DFT results

r²SCAN run on zinc-blende gallium arsenide [No. 216], gallium–arsenic divacancy (VGa–VAs), global-minimum configuration found for each charge state finished: relaxation volume (charge -2, Fermi level at the valence band top) = -24.9 Å³, relaxation volume (charge -2, Fermi level at the conduction band bottom) = -60.4 Å³, slope of the formation energy with tensile biaxial strain in the (001) plane (charge -2, Fermi level at the valence band top, minimum over orientations) = 97 meV/%, slope of the formation energy with tensile biaxial strain in the (001) plane (charge -2, Fermi level at the valence band top, maximum over orientations) = 193 meV/%, slope of the formation energy with tensile strain under uniaxial stress along [110] (charge -2, Fermi level at the valence band top, minimum over orientations) = 42 meV/%, slope of the formation energy with tensile strain under uniaxial stress along [110] (charge -2, Fermi level at the valence band top, maximum over orientations) = 145 meV/%